According to HSE06, Na4LiRuO4 in C2 has an energy of formation of -1.39 eV/atom.

According to LDA, BaGeO3 (barium germanate) in P212121 (remark: doubtful: it includes the strain energy of another functional's geometry) has an energy of formation of -2.65 eV/atom.

According to PBEsol, Sc8P2As2Bi3Sb in C2/m has an energy of formation of -1.08 eV/atom.

According to PBEsol, a 2D sheet of In3GaTe2Se2 has an energy of formation of -0.36 eV/atom.

According to HSE06, BaSr3Si6 in Amm2 (remark: doubtful: it includes the strain energy of another functional's geometry) has an energy of formation of -0.39 eV/atom.

At the PBEsol level, Mg3Y3CuZn2 in P-62m shows an energy of formation of -0.26 eV/atom.

According to r2SCAN+D3(BJ), ScAlSe3 in Cmc21 has an energy of formation of -1.40 eV/atom.

At the r²SCAN level, AlNbO4 (aluminum niobate) in P21212 shows an energy of formation of -3.07 eV/atom.

At the PBEsol level, CaZn3Al in I4mm shows an energy of formation of -0.21 eV/atom.

At the r2SCAN+D3(BJ) level, In2Al3GaTe5Se in Cm shows an energy of formation of -0.49 eV/atom.

At the r²SCAN level, In3Al2P3Sb2 in R3m shows an energy of formation of -0.32 eV/atom.

According to HSE06, SnPb2Cd2S5 in Cm has an energy of formation of -0.51 eV/atom.

At the SevenNet-0 (machine-learned potential) level, NbV5MoMn in Amm2 shows an energy of formation of -0.09 eV/atom.

At the HSE06 level, Na3GaH6 in Fm-3m shows an energy of formation of -0.04 eV/atom.

At the PET-MAD-S 1.6 (machine-learned potential) level, CaYSn2 in P4/mmm shows an energy of formation of -0.74 eV/atom.

According to r²SCAN, ordered Hf1.25Zr0.75N in Cm has an energy of formation of -1.36 eV/atom.